Relaxed structures from a DFT study of Sc on Hf's site next to W on Hf's site in HfO2 (P21/c)

They can include metastable forms and reference structures, such as a clean host or a free molecule. Learned potentials proposed many of the starting structures, and made any amorphous part.

A periodic cell (Hf46O96ScW, charge +1), relaxed in r2SCAN:
144
Lattice="-4.2421 10.3633 -5.2226 4.2421 10.3633 5.2226 11.0983 -5.1817 -5.2226" pbc="T T T"
Hf 7.738 7.544 -8.903
O 6.139 6.461 -7.964
O 6.661 3.919 -7.742
O 6.664 9.122 -7.717
O 8.476 1.757 -7.002
O 3.379 6.918 -7.018
O 8.468 6.922 -7.009
Hf 5.111 2.827 -6.748
Hf -0.02 7.989 -6.741
Hf 5.122 7.967 -6.738
Hf 7.306 0.212 -6.313
Hf 2.205 5.404 -6.313
Sc 7.303 5.387 -6.341
Hf 2.214 10.585 -6.312
Hf 7.312 10.575 -6.303
O 9.03 -0.854 -6.037
O 3.935 4.334 -6.042
O -1.197 9.491 -6.024
O 3.93 9.502 -6.036
O 9.042 9.522 -6.047
O 9.114 4.374 -5.928
O 10.844 -3.85 -5.344
O 5.732 1.328 -5.331
O 10.873 1.367 -5.331
O 0.627 6.518 -5.334
O 5.817 6.524 -5.286
O 10.802 6.459 -5.318
O 0.63 11.702 -5.342
O 5.737 11.706 -5.327
O 10.845 11.694 -5.33
O 6.24 3.83 -5.104
O 1.121 9.036 -5.095
O 6.236 9.04 -5.105
O 11.27 3.912 -5.008
O 8.066 0.909 -4.426
O 2.949 6.058 -4.416
O -2.179 11.231 -4.416
O 2.948 11.246 -4.427
O 8.045 11.209 -4.395
O 8.222 5.994 -4.32
Hf 9.769 -0.217 -4.129
W 9.725 4.933 -4.14
Hf 4.679 4.97 -4.147
Hf 4.652 10.144 -4.136
Hf 9.776 10.142 -4.142
Hf -0.458 10.152 -4.132
Hf 9.783 15.335 -4.119
Hf 6.822 2.357 -3.728
Hf 12.005 2.359 -3.681
Hf 1.766 7.552 -3.697
Hf 6.857 7.575 -3.686
Hf 11.989 7.551 -3.72
Hf 1.76 12.747 -3.704
Hf 6.887 12.734 -3.683
Hf 11.977 12.75 -3.695
O 8.65 3.55 -3.487
O 8.592 -1.708 -3.417
O 3.493 3.459 -3.427
O 3.481 8.646 -3.41
O 8.606 8.603 -3.448
O -1.642 8.662 -3.388
O -1.631 13.814 -3.424
O 3.49 13.824 -3.427
O 8.596 13.818 -3.425
O 10.372 6.316 -2.84
O 5.309 1.259 -2.736
O 10.404 1.274 -2.722
O 0.18 6.443 -2.719
O 5.301 6.432 -2.711
O 0.193 11.622 -2.722
O 5.305 11.607 -2.716
O 10.427 11.599 -2.718
O 5.312 16.803 -2.737
O 5.79 -1.25 -2.491
O 0.67 3.925 -2.496
O 5.815 3.922 -2.506
O 10.843 3.953 -2.542
O 0.678 9.101 -2.458
O 5.814 9.084 -2.51
O 10.895 9.071 -2.499
O 0.683 14.291 -2.505
O 5.799 14.289 -2.502
O 2.505 1.725 -1.807
O 7.631 1.751 -1.841
O 12.703 1.755 -1.784
O 2.499 6.9 -1.796
O 7.611 6.903 -1.809
O 12.672 6.922 -1.808
O 2.504 12.087 -1.807
O 7.62 12.093 -1.791
O 2.5 17.264 -1.803
Hf -0.9 2.805 -1.524
Hf 4.219 2.815 -1.525
Hf 9.352 2.786 -1.485
Hf -0.891 7.974 -1.527
Hf 4.218 7.981 -1.516
Hf 9.311 8.002 -1.521
Hf -0.925 13.153 -1.535
Hf 4.228 13.179 -1.524
Hf 1.325 0.221 -1.09
Hf 1.325 5.389 -1.083
Hf 6.436 5.394 -1.083
Hf 11.566 5.387 -1.075
Hf 1.335 10.598 -1.094
Hf 6.435 10.589 -1.089
Hf 1.322 15.758 -1.088
O 3.047 4.316 -0.807
O 8.169 4.31 -0.83
O 13.271 4.32 -0.812
O 3.024 9.479 -0.798
O 8.16 9.489 -0.817
O 3.045 14.677 -0.809
O 9.987 6.52 -0.155
O 4.866 6.515 -0.103
O 4.865 11.7 -0.114
O 0.232 3.85 0.116
O 10.482 3.84 0.103
O 5.362 3.851 0.107
O 5.354 9.03 0.105
O 10.472 9.039 0.118
O 0.241 14.183 0.103
O 5.363 14.214 0.111
O 0.245 19.391 0.102
O 2.062 6.038 0.826
O 7.186 6.048 0.804
O 12.281 6.041 0.813
O 2.068 11.241 0.795
O 7.175 11.223 0.807
O 2.06 16.412 0.82
Hf 3.791 4.959 1.097
Hf 8.904 4.967 1.081
Hf 3.791 10.148 1.087
Hf 8.892 10.138 1.094
Hf 3.781 15.329 1.086
Hf 6.001 7.552 1.525
Hf 11.126 7.563 1.525
Hf 6.007 12.742 1.521
O 7.723 8.633 1.8
O 2.6 8.65 1.809
O 2.602 13.812 1.794
O 4.422 6.442 2.505
O 4.424 11.624 2.497
O 4.922 9.109 2.718
Hf 3.36 7.993 3.706

A periodic cell (Hf46O96ScW, net moment 1 μB), relaxed in r2SCAN:
144
Lattice="-4.2421 10.3633 -5.2226 4.2421 10.3633 5.2226 11.0983 -5.1817 -5.2226" pbc="T T T"
Hf 7.74 7.54 -8.903
O 6.138 6.464 -7.969
O 6.657 3.919 -7.742
O 6.666 9.119 -7.717
O 8.478 1.737 -7.016
O 3.376 6.914 -7.014
O 8.475 6.916 -7.022
Hf 5.111 2.83 -6.748
Hf -0.02 7.989 -6.741
Hf 5.124 7.964 -6.737
Hf 7.307 0.213 -6.314
Hf 2.199 5.403 -6.308
Sc 7.315 5.387 -6.316
Hf 2.215 10.584 -6.312
Hf 7.309 10.582 -6.307
O 9.031 -0.861 -6.032
O 3.924 4.328 -6.038
O -1.197 9.492 -6.026
O 3.931 9.499 -6.036
O 9.038 9.517 -6.042
O 9.072 4.32 -5.943
O 10.849 -3.85 -5.346
O 5.739 1.329 -5.335
O 10.865 1.354 -5.333
O 0.622 6.518 -5.332
O 5.791 6.522 -5.293
O 10.816 6.473 -5.319
O 0.63 11.699 -5.34
O 5.737 11.703 -5.333
O 10.846 11.701 -5.333
O 6.225 3.829 -5.1
O 1.119 9.033 -5.101
O 6.241 9.036 -5.107
O 8.063 0.891 -4.42
O 2.942 6.052 -4.412
O -2.175 11.231 -4.419
O 2.944 11.236 -4.419
O 8.05 11.23 -4.409
O 8.209 6.064 -4.348
W 9.73 4.932 -4.165
Hf 9.772 -0.22 -4.128
Hf 4.679 4.972 -4.146
Hf -0.456 10.148 -4.132
Hf 4.66 10.141 -4.137
Hf 9.775 10.146 -4.137
Hf 9.776 15.338 -4.122
Hf 6.851 2.369 -3.725
Hf 11.995 2.372 -3.692
Hf 11.965 7.532 -3.706
Hf 1.762 7.551 -3.696
Hf 6.884 7.556 -3.697
Hf 1.759 12.741 -3.7
Hf 6.882 12.737 -3.691
Hf 11.974 12.753 -3.694
O 8.655 3.497 -3.46
O 8.593 -1.711 -3.415
O 3.491 3.461 -3.424
O 3.482 8.641 -3.417
O -1.642 8.657 -3.396
O 8.591 8.652 -3.421
O -1.631 13.818 -3.424
O 3.486 13.819 -3.426
O 8.587 13.829 -3.422
O 10.358 6.406 -2.761
O 5.313 1.262 -2.735
O 10.412 1.269 -2.724
O 0.185 6.434 -2.721
O 5.305 6.435 -2.715
O 0.191 11.618 -2.721
O 5.304 11.614 -2.722
O 10.418 11.61 -2.722
O 5.306 16.803 -2.725
O 5.79 -1.25 -2.491
O 0.674 3.922 -2.496
O 5.813 3.926 -2.502
O 10.868 3.958 -2.545
O 0.68 9.1 -2.476
O 5.806 9.096 -2.506
O 10.905 9.092 -2.497
O 0.681 14.289 -2.502
O 5.794 14.291 -2.501
O 2.508 1.725 -1.806
O 7.627 1.747 -1.824
O 12.709 1.751 -1.793
O 2.5 6.903 -1.796
O 7.603 6.915 -1.795
O 12.696 6.911 -1.805
O 2.5 12.086 -1.802
O 7.62 12.094 -1.797
O 2.497 17.266 -1.799
Hf -0.899 2.807 -1.526
Hf 4.225 2.813 -1.527
Hf 9.347 2.806 -1.506
Hf -0.896 7.981 -1.521
Hf 4.225 7.986 -1.523
Hf 9.329 7.987 -1.526
Hf -0.923 13.154 -1.529
Hf 4.224 13.173 -1.524
Hf 1.325 0.222 -1.09
Hf 1.325 5.392 -1.084
Hf 6.437 5.399 -1.084
Hf 11.545 5.4 -1.091
Hf 1.325 10.588 -1.085
Hf 6.444 10.584 -1.092
Hf 1.318 15.759 -1.086
O 3.049 4.316 -0.809
O 8.163 4.316 -0.819
O 13.264 4.322 -0.816
O 3.035 9.487 -0.806
O 8.162 9.496 -0.808
O 3.043 14.678 -0.811
O 4.865 6.517 -0.106
O 9.978 6.518 -0.121
O 4.869 11.699 -0.116
O 0.238 3.848 0.116
O 5.36 3.848 0.11
O 10.477 3.844 0.101
O 5.358 9.029 0.108
O 10.475 9.031 0.117
O 0.237 14.187 0.111
O 5.357 14.212 0.113
O 0.243 19.396 0.102
O 0.199 9.069 0.163
O 2.062 6.043 0.821
O 7.179 6.044 0.814
O 12.281 6.048 0.808
O 2.071 11.236 0.8
O 7.178 11.227 0.81
O 2.057 16.412 0.817
Hf 3.788 4.96 1.096
Hf 8.902 4.968 1.087
Hf 3.791 10.149 1.084
Hf 8.898 10.141 1.09
Hf 3.773 15.323 1.09
Hf 6 7.554 1.527
Hf 11.125 7.56 1.529
Hf 6.009 12.742 1.522
O 2.609 8.643 1.8
O 7.723 8.635 1.803
O 2.597 13.812 1.799
O 4.424 6.44 2.504
O 4.43 11.622 2.495
O 4.923 9.109 2.719
Hf 3.351 7.999 3.704

A periodic cell (Hf46O96ScW, charge -1, net moment 2 μB), relaxed in r2SCAN:
144
Lattice="-4.2421 10.3633 -5.2226 4.2421 10.3633 5.2226 11.0983 -5.1817 -5.2226" pbc="T T T"
Hf 7.74 7.535 -8.897
O 6.139 6.464 -7.971
O 6.654 3.914 -7.738
O 6.667 9.118 -7.718
O 8.482 1.728 -7.016
O 3.368 6.913 -7.012
O 8.481 6.915 -7.023
Hf 5.11 2.827 -6.746
Hf -0.02 7.989 -6.745
Hf 5.123 7.959 -6.737
Hf 7.309 0.215 -6.311
Hf 2.196 5.401 -6.307
Sc 7.331 5.38 -6.278
Hf 2.21 10.579 -6.31
Hf 7.303 10.588 -6.312
O 9.035 -0.866 -6.033
O 3.911 4.32 -6.039
O -1.196 9.493 -6.028
O 3.929 9.495 -6.037
O 9.038 9.52 -6.041
O 9.07 4.296 -5.948
O 10.854 -3.852 -5.344
O 5.739 1.324 -5.343
O 10.851 1.338 -5.331
O 0.619 6.518 -5.332
O 5.746 6.52 -5.305
O 10.831 6.5 -5.317
O 0.628 11.697 -5.334
O 5.735 11.704 -5.34
O 10.847 11.705 -5.334
O 6.204 3.821 -5.101
O 1.118 9.027 -5.108
O 6.246 9.028 -5.112
O 8.046 0.856 -4.409
O 2.932 6.041 -4.408
O 8.117 6.036 -4.352
O -2.172 11.229 -4.418
O 2.937 11.222 -4.406
O 8.048 11.231 -4.41
W 9.784 4.961 -4.174
Hf 9.77 -0.223 -4.128
Hf 4.679 4.969 -4.147
Hf -0.454 10.145 -4.131
Hf 4.668 10.139 -4.141
Hf 9.772 10.146 -4.134
Hf 9.778 15.336 -4.118
Hf 6.887 2.388 -3.71
Hf 11.98 2.383 -3.706
Hf 6.897 7.525 -3.712
Hf 11.97 7.535 -3.698
Hf 1.762 7.55 -3.696
Hf 1.76 12.737 -3.696
Hf 6.876 12.74 -3.702
Hf 11.975 12.754 -3.687
O 8.595 -1.725 -3.419
O 3.485 3.458 -3.424
O 8.598 3.46 -3.423
O 3.487 8.632 -3.426
O 8.599 8.646 -3.422
O -1.638 8.652 -3.399
O -1.631 13.819 -3.425
O 3.484 13.817 -3.425
O 8.583 13.83 -3.426
O 5.307 1.258 -2.725
O 10.414 1.264 -2.728
O 0.19 6.431 -2.721
O 5.302 6.435 -2.714
O 10.395 6.439 -2.716
O 0.19 11.617 -2.718
O 5.301 11.621 -2.728
O 10.415 11.613 -2.725
O 5.3 16.802 -2.721
O 10.895 3.956 -2.552
O 5.793 -1.253 -2.495
O 0.68 3.922 -2.496
O 5.794 3.929 -2.492
O 0.685 9.105 -2.499
O 5.8 9.109 -2.505
O 10.911 9.102 -2.496
O 0.68 14.289 -2.498
O 5.792 14.293 -2.504
O 2.504 1.725 -1.803
O 7.615 1.735 -1.796
O 12.713 1.749 -1.796
O 2.5 6.91 -1.793
O 7.599 6.924 -1.782
O 12.723 6.906 -1.801
O 2.499 12.096 -1.797
O 7.614 12.095 -1.803
O 2.496 17.272 -1.796
Hf -0.891 2.807 -1.523
Hf 4.227 2.809 -1.528
Hf 9.326 2.828 -1.544
Hf -0.892 7.994 -1.507
Hf 4.232 7.99 -1.529
Hf 9.334 7.983 -1.525
Hf -0.922 13.158 -1.524
Hf 4.222 13.172 -1.525
Hf 1.325 0.22 -1.089
Hf 1.325 5.396 -1.083
Hf 6.435 5.402 -1.087
Hf 11.544 5.403 -1.094
Hf 1.323 10.578 -1.083
Hf 6.447 10.583 -1.097
Hf 1.316 15.76 -1.083
O 3.049 4.318 -0.811
O 8.153 4.322 -0.803
O 13.27 4.324 -0.818
O 3.057 9.506 -0.822
O 8.166 9.504 -0.812
O 3.045 14.684 -0.813
O 4.865 6.519 -0.107
O 9.973 6.516 -0.108
O 4.873 11.7 -0.118
O 0.243 3.844 0.116
O 5.358 3.846 0.115
O 10.474 3.849 0.093
O 0.288 9.039 0.106
O 5.364 9.028 0.11
O 10.474 9.022 0.115
O 0.241 14.2 0.116
O 5.353 14.211 0.113
O 0.246 19.397 0.106
O 2.061 6.045 0.818
O 7.174 6.043 0.822
O 12.282 6.046 0.81
O 2.076 11.236 0.803
O 7.179 11.227 0.811
O 2.059 16.413 0.817
Hf 3.785 4.961 1.094
Hf 8.901 4.967 1.086
Hf 3.791 10.148 1.081
Hf 8.907 10.151 1.087
Hf 3.775 15.326 1.092
Hf 6.002 7.556 1.526
Hf 11.123 7.556 1.53
Hf 6.01 12.74 1.521
O 2.62 8.636 1.792
O 7.726 8.638 1.8
O 2.605 13.816 1.801
O 4.427 6.438 2.503
O 4.434 11.62 2.493
O 4.926 9.109 2.722
Hf 3.346 7.998 3.701
